DFT results

Calculations on an extra O atom in amorphous W36Si14N50 (in one cell, at the highest saddle of the easiest endless path, with nearby atoms Si 1.64, Si 1.66, N 2.16 Å away, without zero-point energy) with PBEsol on rescaled r2SCAN geometries (remark: not checked against measurements; for H in metallic glasses such barriers are mostly above the measured ones; a learned potential made the glass) yield an activation barrier for diffusion of 3.68 eV. With r2SCAN, we obtain for an extra He atom in amorphous Ti42Si8N50 (in one cell, at the highest saddle of the easiest endless path, with nearby atoms Ti 1.96, N 2.17, N 2.25 Å away, without zero-point energy) (remark: not checked against measurements; a cell of the glass isn't fully settled; the settled glass's own saddles weren't calculated, which makes the barrier unsure; a most stable site has a host atom moved to another place, and a lower one may have been missed; for H in metallic glasses such barriers are mostly above the measured ones; a learned potential made the glass) an activation barrier for diffusion of 1.41 eV. Calculations on one additional F atom incorporated in an amorphous TaN matrix (in one cell, at the highest saddle of the easiest endless path, with nearby atoms Ta 2.10, Ta 2.10, Ta 2.20, Ta 2.32 Å away, without zero-point energy) with PBEsol on rescaled r2SCAN geometries (remark: not checked against measurements; a most stable site has a host atom moved to another place, and a lower one may have been missed; an unconverged hop may be higher; for H in metallic glasses such barriers are mostly above the measured ones; a learned potential made the glass) yield an activation barrier for diffusion of 3.13 eV. Calculations on one additional Cl atom incorporated in an amorphous W$_{64}$B$_{20}$N$_{16}$ matrix (in one cell, at the highest saddle of the easiest endless path, with nearby atoms W 2.22, W 2.27, W 2.31, W 2.44, N 2.53, N 2.55, W 2.57 Å away, without zero-point energy) with RPBE on rescaled r2SCAN geometries (remark: not checked against measurements; a most stable site has a host atom moved to another place, and a lower one may have been missed; an unconverged hop may be higher; for H in metallic glasses such barriers are mostly above the measured ones; a learned potential made the glass) yield an activation barrier for diffusion of 4.80 eV.